Computed values

1. CdB2GeO6 [R-3], Sb substituting for Cd, 1 in 4: MACE-MPA-0 (machine-learned potential) energy of substitution 1.2 eV
2. tetragonal In3S4 [I4_1/amd, No. 141], nickel at the indium position (NiIn) (6-fold site), substituted fraction x = 1/12: N12 (remark: doubtful: it includes the strain energy of another functional's geometry) energy of substitution -0.4 eV
3. monoclinic TaGdO4 [P2/c, No. 13], titanium at the tantalum position (TiTa), substituted fraction x = 1/4: PBEsol energy of substitution 2.2 eV
4. sanmartinite (WZnO4), sulfur at the oxygen position (SO) (2-fold site), substituted fraction x = 1/16: HSE06 (remark: doubtful: it relaxed to a cell whose proportions differ from the given one's by over 8%) energy of substitution 3.0 eV
5. tetragonal Ge3N4 [I4_1/amd, No. 141], copper at the germanium position (CuGe) (4-fold site), substituted fraction x = 1/12: PET-OMat-S (machine-learned potential) energy of substitution 3.9 eV
6. rhombohedral WRb3O3F3 [R3, No. 146], sulfur at the oxygen position (SO), substituted fraction x = 1/9: optB88-vdW (remark: doubtful: it includes the strain energy of another functional's geometry) energy of substitution 2.6 eV
7. rhombohedral Cu6Pt [R-3m, No. 166], gold at the platinum position (AuPt), substituted fraction x = 1/4: r²SCAN energy of substitution 0.5 eV
8. rock-salt ZrC [Fm-3m], Pb substituting for Zr, 1 in 16: r²SCAN energy of substitution 7.8 eV
9. β-BiI [C2/m, No. 12], chlorine at the iodine position (ClI) (site 2 of 2), substituted fraction x = 1/12: SevenNet-0 (machine-learned potential) (remark: doubtful: it includes the strain energy of another functional's geometry) energy of substitution -0.4 eV
10. trigonal ZrHf2SiC4 [P3m1, No. 156], boron at the silicon position (BSi), substituted fraction x = 1/4: r²SCAN energy of substitution 1.8 eV
11. monoclinic BaSF [C2/m, No. 12], lanthanum at the barium position (LaBa), substituted fraction x = 1/8: PBEsol+D3 (remark: doubtful: it includes the strain energy of another functional's geometry) energy of substitution -0.2 eV
12. Zr2La2O7 pyrochlore, scandium at the lanthanum position (ScLa), substituted fraction x = 1/8: PBEsol energy of substitution 0.7 eV
13. triclinic Ga8Te2Se5S [P1, No. 1], chlorine at the tellurium position (ClTe) (site 2 of 2), substituted fraction x = 1/4: HSE06+D3(BJ) (remark: doubtful: it includes the strain energy of another functional's geometry) energy of substitution 0.2 eV
14. tetragonal Pd6MnCr [P4/mmm, No. 123], copper at the manganese position (CuMn), substituted fraction x = 1/4: r²SCAN energy of substitution 1.2 eV
15. cubic SnCdCs2Cl6 [Fm-3m, No. 225], sulfur at the chlorine position (SCl), substituted fraction x = 1/18: PET-OMat-S (machine-learned potential) energy of substitution 2.4 eV
16. orthorhombic Co5Hf2B4 [Fmmm, No. 69], gold at the cobalt position (AuCo) (site 1 of 3), substituted fraction x = 1/15: PET-OMat-S (machine-learned potential) energy of substitution 2.8 eV